Crystal; Space group; Theory; Remark; Harmonic average of the effective mass of holes over crystal directions [m_0]
CuGaW2O8; P2; DFT (PBEsol); doubtful; 3.111